Computed values

r2SCAN on r2SCAN+rVV10 geometries run on surface-fluorinated monoclinic HfO2(001) bearing 7.6 bridging fluorine atoms per square nanometer, surface Hf atom (bonded to 4 O and 2 F, and to Br of the adsorbate; 0.9 Å below the adsorbate-free surface's top heavy atom) beside reacted HBr (split into Br (on Hf) and H (on O)), coverage 0.95 per nm² (remark: one of several forms of this termination; the surface is metastable, as it has a lower form; other products may be lower) finished: initial-state Bader charge of Hf (no core hole) = 2.65 e, Q_Bader of Hf (final state, incl. core-hole charge) = 2.75 e
LDA run on bilayer of PtSSe (S-Pt-Se from the bottom) on PtSSe (Se-Pt-S from the bottom) in AcB CaB stacking, sites lettered from the bottom, anions in capitals (remark: not checked against measurements) finished: valence-band maximum (VBM) vs. vacuum above the slab = -5.105 eV, conduction band minimum relative to the top vacuum level = -4.588 eV
detailed balance with unit sticking on RPBE//rev-vdW-DF2 run on Cu(acac)2 adsorbed on Al/Cu-terminated θ-CuAl2(101), acac: acetylacetonate (remark: the same calculation in rev-vdW-DF2 missed its lab check on binding energies; some starts fell apart, so it may be short-lived) finished: log10(kd/s⁻¹) for desorption at 200 °C = -3.7, log10(kd/s⁻¹) for desorption at 300 °C = 0.2, log10(kd/s⁻¹) for desorption at 400 °C = 2.9
LC-ωPBE-D3(BJ)/SMD//B3LYP-D4 run on aqueous-phase hydrolysis of the Si-O linkage by water in the Si(OH)F2-OSiH3 cluster representing SiO2, 1 further explicit water, in pure water, associative path (remark: this method missed its lab check) finished: Gibbs energy change ΔG for forming the prereaction complex from the separated reactants at 25 °C = 10.3 kJ mol⁻¹, ΔG_TS1 relative to the sum of the isolated reactants (Si–O bond making, T = 25 °C) = 31.2 kJ mol⁻¹, relative Gibbs energy of intermediate 1 (adduct, 25 °C, separated reactants = 0) = 27.9 kJ mol⁻¹, relative Gibbs energy of TS2 (hydrogen transfer, 25 °C, separated reactants as zero) = 65.5 kJ mol⁻¹, Gibbs free energy of the second intermediate (adduct) relative to the separated reactants at 25 °C = 55.7 kJ mol⁻¹, free energy of adduct intermediate IM3 with respect to the isolated reactants at 25 °C = 42.1 kJ mol⁻¹
r2SCAN ΔSCF on r2SCAN+rVV10 geometries run on clean m-ZrO2(-111), surface O atom (bonded to 2 Zr, and to Si of the adsorbate; level with the adsorbate-free surface's top heavy atom) beside intact adsorbed SiH4, coverage 0.75 per nm² (remark: its lab check passed, but had no case like this; at best metastable, as a reacted form is lower) finished: O 1s binding energy (referenced to the vacuum level of the adsorbate-free surface, calibrated to one measured line) = 535.10 eV, binding energy offset of the oxygen 1s photoemission peak from the substrate's own peak = -0.05 eV, O 1s initial-state shift vs. the substrate line = -0.52 eV, final-state component of the O 1s CLS (referenced to the substrate line) = 0.47 eV
r2SCAN run on BAs (F-43m) with Be on 6.25% of the B sites (2.3×10²¹ cm⁻³), periodic array of neutral dopants, at the undoped r2SCAN lattice, no spin-orbit coupling (remark: not checked against measurements) finished: E_VBM − EF (pristine host, rigid bands, equal hole concentration) = 0.596 eV, rigid-band density of states at the Fermi level of the undoped host at the same hole concentration = 6.4e+21 per eV per cm³
r2SCAN run on amorphous multicomponent oxide with In, Ga and Zn cations in a mole ratio of 2:1:3, O atom (bonded to 2 In and 1 Ga at 1.92 to 2.11 Å), defect-free, quenched sample 7 (remark: such values missed their lab check; a learned potential made the glass) finished: NQCC C_Q for ¹⁷O = 6.05 MHz, electric field gradient asymmetry parameter = 0.36
PBEsol run on rhombohedral perovskite lanthanum aluminate, fluorine–vacancy complex (F_O–V_O), in the lowest form on its migration path (remark: rough, as the host's stress is far from linear; a rival form or path lies close; the pair may not be bound; not checked against measurements) finished: Ω_rel for q = +1 with EF at the valence-band maximum = -0.4 Å³, relaxation volume in charge state +1 with the Fermi level at the conduction band minimum = -1.6 Å³
HSE06 on r2SCAN+rVV10 geometries run on Hf0.5Zr0.5O2, tetragonal, S.G. P42/nmc, clamped to the polar phase's (101) plane at 0% biaxial strain, in its own lowest orientation, one quasi-random Hf16Zr16O64 cell (remark: the same calculation in r2SCAN+rVV10 missed its lab check) finished: ΔE vs. polar Pca21 film = 55.6 meV per formula unit
DD-PBE0 on HSE06 geometries run on alpha-Al2O3 [R-3c], Ca on Al's site next to Cl on O's site, charge +2, spin 1, about C1 symmetry, nucleus: Ca with 7 O at 2.09 to 2.84 Å and 1 Cl at 2.50 Å, part of the defect, 4.04 Å from the atom with the most spin (remark: the isotropic part lacks core polarization) finished: ⁴³Ca Fermi-contact hyperfine constant = -11.8 MHz, anisotropic ⁴³Ca hyperfine constant b (A∥ = a + 2b) = -1.78 MHz
rev-vdW-DF2 run on Hf(CH3)2Cp2 adsorbed on Si-terminated HfSi(210) (axes b < c < a) (remark: this method missed its lab check) finished: adsorption energy ΔE_ads (exothermic negative) = -1.28 eV, formation energy relative to Hf(s), CH4(g) and H2(g) = 9.67 eV
RPBE run on grain boundary diffusion of Mn along the Σ5 (210)[001] symmetric tilt grain boundary in fcc Ir (remark: the same calculation in r2SCAN missed its lab check) finished: segregation energy from the energetically most favorable site in bulk iridium (negative if exothermic) = -0.06 eV